Simulation summary

Mo3SeTe7V (space group No. 156)
functional: DFT (LDA)
remark: doubtful: the moment doesn't fit the electron count, so bands are partly filled on this k-mesh
largest spin moment on one atom: 1.018 μB

BaSr4Zn (space group No. 123)
functional: DFT (LDA)
formation energy: 0.01 eV per atom

B2CRh2Y, thin (100)-oriented layer, ~8 Å thick
functional: SG4
work function: 4.29 eV

layered LiNbO2, Co_Nb, doped with 25% cobalt
functional: DFT-PBEsol
remark: doubtful: the moment doesn't fit the electron count, so bands are partly filled on this k-mesh
net spin moment of the cell: 3.724 μB
largest spin moment on one atom: 2.775 μB